Computed values

Pt2Ba (P6/mmm) / DFT-PBE / formation energy -0.7 eV per atom
SnHf3B (Pm-3m) / r2SCAN+rVV10 / formation energy -0.5 eV per atom
ThN2H2 (Pa-3) / r2SCAN+rVV10 / formation energy -1.0 eV per atom
Ni5Zn3Ge2 (R-3m) / DFT-r2SCAN / formation energy -0.2 eV per atom
ilmenite-type magnesium metagermanate / DFT-r2SCAN / formation energy -2.3 eV per atom [experimental value: MgGeO3 (phase not stated): formation enthalpy = -1208.3 kJ/mol (298 K)]
InTlCl6 (C2/m) / r2SCAN+rVV10 / formation energy -1.2 eV per atom
scandium oxyfluoride (Pbca) / r2SCAN+rVV10 / formation energy -4.1 eV per atom
Mg2B3N3Te2 (P321) / HSE06+D3 / formation energy -1.1 eV per atom
Ni3Th7 (P63mc) / DFT-PBE / formation energy -0.3 eV per atom
L12 La3In (Pm-3m) / DFT-PBE / formation energy -0.3 eV per atom
half-Heusler ZrNiSn (F-43m) / DFT-r2SCAN / formation energy -0.8 eV per atom
Na3Si5B3O16 (P63) / DFT-r2SCAN / formation energy -2.8 eV per atom
VCrO5 (P4/n) / r2SCAN+U / formation energy -2.0 eV per atom
palladium(II) selenide (R-3m) / r2SCAN+rVV10 / formation energy -0.2 eV per atom
ThTeF2 (Cmcm) / r2SCAN+D4 / formation energy -3.3 eV per atom
AlCs3S3 (C2/m) / DFT-r2SCAN / formation energy -1.5 eV per atom
AsTe3 (P21/m), no spin / r2SCAN+rVV10 / formation energy 0.1 eV per atom
NaN3 (Cmce) / r2SCAN+rVV10 / formation energy -0.1 eV per atom [experimental value: NaN3 (R-3m): formation enthalpy = 22 kJ/mol, or 0.057 eV/atom (298 K)]
Ni9Sb4As6 (P21/m) / DFT-r2SCAN / formation energy -0.2 eV per atom
Sn4RhNi (P4/mmm) / DFT-r2SCAN / formation energy -0.3 eV per atom
TlHfF7 (P42nm) / DFT-r2SCAN / formation energy -3.1 eV per atom
orthorhombic CaHfO3 (Pnma) / DFT-r2SCAN / formation energy -3.7 eV per atom [experimental value: formation enthalpy = -433 kcal/mol, or -3.755 eV/atom (298 K)]
Zr5Ga2Si (I4/mcm) / DFT-r2SCAN / formation energy -0.6 eV per atom
BiScGeTe4 (C2/m) / r2SCAN+rVV10 / formation energy -0.6 eV per atom
AgPt7 (Fm-3m) / DFT-PBE / formation energy 0.0 eV per atom
Li5O3H (P-1) / DFT-r2SCAN / formation energy -1.8 eV per atom
cesium tin trichloride (R3c) / r2SCAN+rVV10 / formation energy -1.7 eV per atom
PaZrSb (I4/mmm) / r2SCAN+rVV10 / formation energy -0.5 eV per atom
AgCdSb2O7 (R3m) / DFT-r2SCAN / formation energy -1.3 eV per atom
Gd3O4I (I-4m2) / BEEF-vdW / formation energy -3.1 eV per atom
AgRh6Ge3Sb (P-6m2) / DFT-r2SCAN / formation energy -0.4 eV per atom
CeNiGe (P63/mmc), no spin / DFT-r2SCAN / formation energy -0.7 eV per atom